First-principles data

Within RPBE//rev-vdW-DF2, the conversion of Ru(acac)2(CO)₂* to co-adsorbed Ru(acac)(CO)₂* and acac* on Ru(101̄5) covered beforehand with 5.9 CO per nm² (1.69 nm² cell, acac: acetylacetonate) (remark: the clean surface was searched harder than the layer; DFT didn't follow the whole path; it binds differently on the clean surface; the clean surface's value is doubtful) is found to have a difference in gas-referenced transition-state energy between the covered and clean surfaces (covered − clean) of 2.31 eV. Within r²SCAN+rVV10//rev-vdW-DF2, CH₃CH(CH₃)OH* dissociation to CH₃CH(CH₂)OH* and H* on the Rh(111) surface with 1.9 preadsorbed EtCp ligands per nm² (surface cell area 1.57 nm²) (remark: the same calculation in rev-vdW-DF2 missed its lab check on clean surfaces' barriers; the slab's lower magnetic state isn't used; it binds differently on the clean surface; the clean surface's cell may differ in width) is found to have a difference in gas-referenced transition-state energy between the covered and clean surfaces (covered − clean) of 0.35 eV. N₂H₄* → NH₂NH* + H* on Mo(321) precovered with 9.0 CO/nm² (surface cell area 1.11 nm²) was studied in rev-vdW-DF2 (remark: this method missed its lab check on clean surfaces' barriers; the layer has a lower arrangement that the search missed; counts from the reactant's rearranged layer; the search may have missed a lower arrangement of the layer), where its difference in gas-referenced transition-state energy between the covered and clean surfaces (covered − clean) equals 0.12 eV. the reaction Ir(CH2CHCHCH2)(Cp)* + O* → Ir(cyclo[CCHCHCHCH])(CH2CHCHCH2)* + OH* on Ir(111) precovered with 7.4 O per nm² (surface cell area 1.61 nm²) was studied in rev-vdW-DF2 (remark: this method missed its lab check on clean surfaces' barriers; the clean surface's cell may differ in width), where its difference in gas-referenced transition-state energy between the covered and clean surfaces (covered − clean) equals 0.57 eV.